Calculations on cadmium cobalt telluride (CdCoTe2) (space group R3m, rhombohedral) with MACE-MPA-0 (machine-learned potential) (remark: not the ground state) yield a lowest optical phonon at the zone centre (negative if imaginary) of 38.91 cm⁻¹.

With PBE+D3(BJ), we obtain for a slab model of the (100) surface of Mg3H2Cl4 (film thickness ~7 Å, plane indexed on the ordered lattice) an electron affinity of 3.1 eV.

Calculations on a (100)-oriented AlNO4 surface (space group I-4, tetragonal) (d_slab = 9.2 Å) with PBE0@PBE yield an electron affinity of 3.6 eV.

Calculations on In3GaAlP2As3 (space group Cm, monoclinic) with DFT (LDA) yield a volume of 24 Å³ per atom.

With LDA (VWN), we obtain for a sheet of 2H-VS2 (space group P63/mmc) (1 layer) a density of states within about 0.2 eV of the Fermi level of 0.925 states/eV per atom, a spin polarisation near the Fermi level of -7.72 % and a largest spin moment on one atom of 0.224 μB.

With rSCAN, we obtain for Mg2Sc2AlGaO8 (space group Pm, monoclinic) an electron effective mass of 0.46 electron masses.

With DFT-PBEsol, we obtain for a (101)-oriented Sc2BiO4Br surface (space group P4/mmm, tetragonal) (d_slab = 3.6 Å) a mean distance to the nearest neighbour of 2.086 Å, a distance between the film's outermost nuclei of 2.376 Å and a shortest distance between two atoms of 1.874 Å.

With PET-MAD-S 1.6 (machine-learned potential), we obtain for Sn4GeC3 (space group P-43m, cubic) a volume of 19 Å³ per atom.

With vdW-DF, we obtain for the (11-20) facet of Au-Ag compound AuAg (space group R-3m, rhombohedral) (d_slab = 5.7 Å) a theoretical band gap of 0.0 eV.

Calculations on Ag4Zn2Si2S7O (space group P1, triclinic) with HSE06@PBE yield a theoretical band gap of 2.8 eV.

With HSEsol, we obtain for a (11-20)-oriented SnPbSTe surface (space group R3m, rhombohedral) (d_slab = 11.0 Å) a theoretical smallest direct gap of 1.024 eV.

Calculations on Cr substituting for Ni (Cr_Ni) in Ruddlesden–Popper dipotassium nickel tetrafluoride (substituted fraction x = 1/4) with DFT-PBE yield a substitution energy of -1.9 eV.